DFT results

Q: What does PBE+D2 give for Li4H8O4BrCl3 in #6 (remark: doubtful: it includes the strain energy of another functional's geometry)?
A: The excess enthalpy over a mechanical mixture of Cmcm LiH2OCl and Cmcm LiH2OBr is 2.680 meV atom⁻¹.